DFT results

gaseous AlH(iPr), name: hydrido(isopropyl)aluminium
functional: ωB97M-V//ωB97X-D3(BJ)
Al 3p character of the excess-electron orbital in the relaxed anion: 51 %
Al 3s character of the excess-electron orbital in the relaxed anion: 28 %
C 2p character of the excess-electron orbital in the relaxed anion: 8 %
H 1s character of the excess-electron orbital in the relaxed anion: 8 %
proportion of the added electron's orbital lying outside the occupied shells of the free atoms at the optimized anion geometry: 4 %
root-mean-square (RMS) radius of the orbital occupied by the extra electron in the geometry-optimized anion: 2.2 angstrom